First-principles data

r2SCAN meta-GGA gives a (0 1 0) slab of ordered Sn₀.₅Si₀.₅O₂ (space group Cmmm) (6.5 Å thick film) (remark: doubtful: it includes the strain energy of another functional's geometry) a surface energy of 1.29 J/m2.

PBEsol+D3 predicts that a neutral Si vacancy (site 2 of 2) in alpha-Si3N4 (space group P31c) (28-atom cell) has a net spin moment of the cell of 4 μB and a largest spin moment on one atom of 0.747 μB.

DFT (PBE) gives a (112̄0) slab of ordered Ga₀.₅Al₀.₅Sb (space group R3m) (11.0 Å thick film) an ionization energy of 4.66 eV.

LAK gives a (101̄0) slab of Na₂LiF₃ (space group P3̄m1) (11.0 Å thick film) a calculated smallest direct gap of 5.918 eV.